H$_2$O* decomposition to OH* + H* over Mo(110) in the presence of coadsorbed ethylcyclopentadienyl (EtCp) at 2.3 nm⁻², supercell area of 1.75 nm² / harmonic transition-state theory on RPBE//rev-vdW-DF2 / log10 of the reverse rate constant in s⁻¹ at 300 °C, per site at unit coverages -0.3
reaction Ir(Cp)* → Ir(cyclo[CCHCHCHCH])* + H* on Ir(211) / harmonic transition-state theory on optB88-vdW//rev-vdW-DF2 (remark: the same calculation in rev-vdW-DF2 missed its lab check on barriers; an adsorbate's ring lies on the surface, and has nearly left its metal) / log10 of the reverse rate constant in s⁻¹ at 300 °C, per site at unit coverages 5.9